Calculated properties

According to r2SCAN+U, Zn3Ni2Mn4O12 (C2/c, #15) has an electron mass (along b) of 0.49 m_e, an electron mass (at 17° from a) of 0.60 m_e and an electron mass (at 17° from the normal to the ab plane) of 0.73 m_e.

At the r2SCAN shifted to the HSE06 gap level, Na2Cr2SnSe6 (C2/m, #12) shows a refractive index at 589 nm (perpendicular to the ab plane) of 2.88, a refractive index at 589 nm (along b) of 4.02 and a refractive index at 589 nm (along a) of 4.02.

At the r²SCAN level, LaRh6Ge4 (P-6m2, #187) shows a plasma frequency of 3.15 eV, a rms Fermi velocity of 4.18 ×10⁵ m/s, a resistivity times mean free path of 22.5 ×10⁻¹⁶ Ω m², a lowest plasma frequency of 2.92 eV, a highest plasma frequency of 3.56 eV and a resistivity times mean free path along best axis of 18.3 ×10⁻¹⁶ Ω m².

According to r²SCAN, CaRhP (P213, #198) has a shear modulus of 21.4 GPa, a Young's modulus of 59.9 GPa, a Poisson ratio of 0.40, a density of 4.93 g/cm³, a hydrostatic bulk modulus of 101 GPa and a universal anisotropy index of 3.7.